| Compound | Symmetry | Functional | Result |
|---|---|---|---|
| Li$_2$SrSe$_2$ | P-3m1 | MACE-MPA-0+D3(BJ) (machine-learned potential) | formation energy -1.6 eV/atom |
| La₂OIBr | C2/m, No. 12 | r2SCAN+D3(BJ) | density ρ 5.147 g/cc; average nearest-neighbor distance 2.668 Å; cell length a 21.25 Å; b-axis length 4.227 Å; cell parameter along the c axis 7.219 Å; lattice angle β of the conventional cell 95.04 deg |